| Crystal | Symmetry | Case | Functional | Remark | Result |
|---|---|---|---|---|---|
| HfSbTe4 | C2/m, #12 | sheet, 2 layers | HSE06+D3(BJ) | - | average DOS within approximately ±0.2 eV of the Fermi level 0.321 states/eV per atom |
| (110) ScAuZnAl surface | F-43m, #216 | 4.5 Å film | r2SCAN+D3(BJ)-ATM+SOC | - | average DOS within approximately ±0.2 eV of the Fermi level 0.750 states/eV per atom |
| BaFeRhAs2 | I-4m2 | (100) surface, 6.0 Å film | GGA-PBEsol | - | average DOS within approximately ±0.2 eV of the Fermi level 0.648 states/eV per atom; spin polarization P close to the Fermi level -30.86 %; largest single-site spin moment (m_max) 2.139 Bohr magnetons |
| HfNb2Si2 | - | (100) film, about 10 Å thick (on the ordered crystal's own axes) | HSE06 hybrid DFT | - | average DOS within approximately ±0.2 eV of the Fermi level 0.560 states/eV per atom |
| (11-20) PdAg5Sn2 surface | P3m1, #156 | 7.7 Å film | GGA-PBEsol | doubtful | average DOS within approximately ±0.2 eV of the Fermi level 0.368 states/eV per atom |
| (001) Nb2WMo8 surface | C2/m, #12 | 20.4 Å film | HSE06 hybrid DFT | - | average DOS within approximately ±0.2 eV of the Fermi level 0.516 states/eV per atom |
| RhNi4Al5 | P4/mmm, #123 | - | SG4 | - | average DOS within approximately ±0.2 eV of the Fermi level 0.387 states/eV per atom |
| CoPt2O6 | - | (10-10) film, about 13 Å thick (on the ordered crystal's own axes), with S for the outermost O | HSE06 hybrid DFT | - | average DOS within approximately ±0.2 eV of the Fermi level 0.207 states/eV per atom; spin polarization P close to the Fermi level -99.95 %; largest single-site spin moment (m_max) 3.105 Bohr magnetons |
| (100) Ru3Ir surface | Imm2, #44 | 4.1 Å film | DFT-LDA | - | average DOS within approximately ±0.2 eV of the Fermi level 1.772 states/eV per atom |
| Ta2CSb2 | R-3m, #166 | sheet, 1 layer | rVV10 | - | average DOS within approximately ±0.2 eV of the Fermi level 0.442 states/eV per atom |
| (010) Hf4O surface | Fdd2, #43 | 13.9 Å film | HSE06 hybrid DFT | - | average DOS within approximately ±0.2 eV of the Fermi level 0.539 states/eV per atom |
| Ca6Pt5Ag | - | (010) film, about 7 Å thick ({110} on the underlying cubic axes) | r2SCAN meta-GGA | doubtful | average DOS within approximately ±0.2 eV of the Fermi level 0.250 states/eV per atom |
| Ta2Al3 | Fdd2, #43 | - | DFT-LDA | - | average DOS within approximately ±0.2 eV of the Fermi level 0.586 states/eV per atom |
| (010) Au2Ag12In5 surface | C2/m, #12 | 7.7 Å film | HSE06 hybrid DFT | - | average DOS within approximately ±0.2 eV of the Fermi level 0.303 states/eV per atom |
| Y6N5F | - | (010) film, about 10 Å thick ({110} on the underlying cubic axes) | mBEEF | - | average DOS within approximately ±0.2 eV of the Fermi level 0.227 states/eV per atom |
| (11-20) SrCaAu2Sn2 surface | P-3m1, #164 | 9.6 Å film | GGA-PBEsol | - | average DOS within approximately ±0.2 eV of the Fermi level 0.448 states/eV per atom |
| (100) IrNi surface | I41/amd, #141 | 5.4 Å film | TM | - | average DOS within approximately ±0.2 eV of the Fermi level 1.605 states/eV per atom |
| (111) Ti6Sn2O surface | Fm-3m, #225 | 9.5 Å film | HSE06 hybrid DFT | - | average DOS within approximately ±0.2 eV of the Fermi level 0.780 states/eV per atom |
| (11-20) ScPd2Ga surface | P63/mmc, #194 | 10.6 Å film | r2SCAN+D3(BJ) | - | average DOS within approximately ±0.2 eV of the Fermi level 0.566 states/eV per atom |
| (100) VO surface | P4/nmm, #129 | 9.8 Å film | DFT-LDA | - | average DOS within approximately ±0.2 eV of the Fermi level 0.471 states/eV per atom |
| Hf2Zr2NbN5 | I4mm, #107 | - | vdW-DF3-opt1 | - | average DOS within approximately ±0.2 eV of the Fermi level 0.304 states/eV per atom |
| Co2NiAgAl4 | Cmmm | (100) surface, 6.0 Å film | r2SCAN meta-GGA | - | average DOS within approximately ±0.2 eV of the Fermi level 0.482 states/eV per atom |
| Zr2PS2 | R-3m | - | HSE06+D3(BJ) | - | average DOS within approximately ±0.2 eV of the Fermi level 0.314 states/eV per atom |
| (100) CaFeCoC2 surface | I-4m2, #119 | 10.2 Å film | r2SCAN meta-GGA | - | average DOS within approximately ±0.2 eV of the Fermi level 0.463 states/eV per atom |